According to HSE06 hybrid DFT, a phosphorus-on-zirconium substitution in ordered Hf0.5Zr0.5O2 (space group Cmmm, no. 65) (remark: this method missed its lab check) has a maximum stable charge state of 1 e and a lowest stable defect charge state of -1 e. At the DD-RSH-CAM level, an oxygen interstitial in cubic CaF2 (remark: a lower state may be missing; the carriers may be the host's own; a charge may not be stable; this method missed its lab check) shows a maximum stable charge state of 2 e. According to r2SCAN with HSE06 band edges, a barium-on-titanium substitution in anatase TiO2 (remark: a further charge may be stable) has a maximum stable charge state of 0.00 e and a lowest stable defect charge state of -2 e. According to HSE06 hybrid DFT, a silicon interstitial in C-type Sc2O3 (remark: a lower state may be missing; a further charge may be stable; this method missed its lab check) has a maximum stable charge state of 4 e and a lowest stable defect charge state of -2 e.